Simulation summary

formula, case, functional, remark, energy shift of the bands in cation layer 1 upon defect formation (E_F set to zero) [eV], energy shift of the bands in cation layer 2 upon defect formation (E_F set to zero) [eV], energy shift of the bands in cation layer 3 upon defect formation (E_F set to zero) [eV], energy shift of the bands in cation layer 4 upon defect formation (E_F set to zero) [eV], energy shift of the bands in cation layer 5 upon defect formation (E_F set to zero) [eV], energy shift of the bands in cation layer 6 upon defect formation (E_F set to zero) [eV]
a shorted capacitor of polar (Pca21) HfO2 (001) between NiSi2(110) electrodes, "8 cation planes thick, fluorite-type NiSi2 strained to fit the film, abrupt single-domain model, polarization counted from cubic fluorite, polarized from bottom to top, with one O moved from the film's outermost layer into the electrode at the top interface, one per 79 Å², neutral cell, planes counted from the interface that the polarization points away from", r2SCAN+rVV10, not checked against measurements, -0.03, -0.05, -0.07, -0.08, -0.07, -0.04